| Formula | Space group | Method | Formation energy [eV per atom] |
|---|---|---|---|
| La$_2$Ag$_3$Zn | #8 | HSE06 | -0.32 |